{"formula": "rhombohedral scandium thallium boride (Sc5Tl2B8)", "sg": "R-3m, no. 166", "xc": "r²SCAN+rVV10", "volume [A^3/atom]": 13}
{"formula": "tetragonal barium indium oxide (Ba6In2O9)", "sg": "I4/m, no. 87", "xc": "an optimally tuned hybrid (PBE-based)", "optimally tuned α_SR [%]": 22.6, "quadratic spread of the Wannier function used to tune the functional [Å²]": 1.83}
{"formula": "orthorhombic Sn2AlPt2NiZr3Li", "sg": "Imm2, no. 44", "case": "neutral nickel vacancy, Ni-rich", "xc": "PBEsol", "formation enthalpy [eV]": 2.7}
{"formula": "triclinic Cu2SiSe3", "sg": "P1, no. 1", "xc": "HSE06", "volume [A^3/atom]": 21}
{"formula": "monoclinic vanadium tungsten oxide (V2W3O14)", "sg": "Cm, no. 8", "xc": "r²SCAN+D4", "volume [A^3/atom]": 14}
{"formula": "rhombohedral indium hafnium sulfide (InHf3S6)", "sg": "R-3, no. 148", "case": "(0001) facet", "xc": "r²SCAN+rVV10", "surface energy per unit area [J m-2]": 0.1}
{"formula": "Ta5C4Sb2", "sg": "R-3m", "xc": "r2SCAN", "heat of formation [eV atom⁻¹]": -0.5}
{"formula": "monoclinic yttrium cobalt oxide (YCo3O6)", "sg": "C2/m, no. 12", "xc": "r2SCAN", "volume [A^3/atom]": 11}